crystal & symmetry & case & theory & remark & result \\
\hline
PdIr & R-3m & under biaxial strain of +1.2% in the (0001) plane & PET-OMat-S (machine-learned potential) & - & strain-induced change in total energy 6.032 meV atom⁻¹; mean in-plane normal stress in the tension-positive convention 5.255 GPa \\
perovskite CaTiO$_{3}$ & Pnma & under biaxial strain of +2% in the (001) plane & r²SCAN & - & strain-induced change in total energy 9.131 meV atom⁻¹; mean in-plane normal stress in the tension-positive convention 6.628 GPa \\
rutile SnO$_{2}$ & P4$_{2}$/mnm & under biaxial strain of -3% in the (001) plane & rigid-ion Morse (force field) & - & strain-induced change in total energy 29.06 meV atom⁻¹; mean in-plane normal stress in the tension-positive convention -13.46 GPa \\
RuRhCo2Al4 & Pmm2 & +1.6% uniaxial strain along [010] & PET-OMat-S (machine-learned potential) & - & strain-induced change in total energy 2.649 meV atom⁻¹; uniaxial tensile stress (negative in compression) 4.230 GPa \\
BiVTe4 & P2/m & -3.6% biaxial strain in the (001) plane, other dimensions held & PET-OMat-S (machine-learned potential) & doubtful: it relaxed to a cell whose proportions differ from the given one's by over 8% & strain-induced change in total energy 15.41 meV atom⁻¹; mean in-plane normal stress in the tension-positive convention -2.384 GPa \\
TlSbPF & R3m & uniaxially strained by -0.75% along [1-100] & rev-vdW-DF2 & - & strain-induced change in total energy 0.159 meV atom⁻¹; uniaxial tensile stress (negative in compression) -0.312 GPa \\
CuAu-ordered GaSb$_{0.5}$As$_{0.5}$ & - & +3.38% shear deformation between [110] and [001] & PET-MAD-S 1.6 (machine-learned potential) & - & strain-induced change in total energy 4.062 meV atom⁻¹; shear stress component 1.524 GPa \\
Ni$_{2}$Cu$_{3}$ & C2/m & under biaxial strain of -0.75% in the (100) plane & EAM (force field) & - & strain-induced change in total energy 1.075 meV atom⁻¹; mean in-plane normal stress in the tension-positive convention -2.011 GPa \\
Ba$_{2}$TiVS$_{6}$ & P-3m1 & under biaxial strain of +2% in the (0001) plane & SevenNet-0 (machine-learned potential) & - & strain-induced change in total energy 4.327 meV atom⁻¹; mean in-plane normal stress in the tension-positive convention 1.434 GPa \\
ordered NiGe$_{0.5}$Si$_{0.5}$ & Pmm2 & uniaxially strained by +2.4% along [001] & GGA-PBEsol & doubtful & strain-induced change in total energy 5.607 meV atom⁻¹ \\
Mg$_{3}$CdZn$_{2}$O$_{6}$ & Cm & under biaxial strain of -1.2% in the (001) plane & PBEsol+D3 & - & strain-induced change in total energy 1.780 meV atom⁻¹; mean in-plane normal stress in the tension-positive convention -1.923 GPa \\
NiPt$_{3}$Pd$_{2}$Au$_{2}$ & Fmm2 & under biaxial strain of +0.75% in the (010) plane & MACE-MPA-0 (machine-learned potential) & - & strain-induced change in total energy 1.686 meV atom⁻¹; mean in-plane normal stress in the tension-positive convention 2.238 GPa \\
NdLa & R-3m & under biaxial strain of -0.75% in the (0001) plane & MACE-MPA-0 (machine-learned potential) & - & strain-induced change in total energy 0.877 meV atom⁻¹; mean in-plane normal stress in the tension-positive convention -0.523 GPa \\
CsRbClI & P4mm & under biaxial strain of -3.6% in the (001) plane & GGA-PBEsol & - & strain-induced change in total energy 12.41 meV atom⁻¹; mean in-plane normal stress in the tension-positive convention -1.118 GPa \\
SnSe & - & 2D form, biaxial strain ε$_{∥}$ = +2.4% & LDA & - & strain-induced change in total energy 10.26 meV atom⁻¹; avg. in-plane σ$_{2D}$ (tension > 0) 1.421 N/m \\
MnFe3Pt2Pd2 & Pmmm & +2.4% uniaxial strain along [100] & MACE-MPA-0 (machine-learned potential) & - & strain-induced change in total energy 3.169 meV atom⁻¹; uniaxial tensile stress (negative in compression) 3.091 GPa \\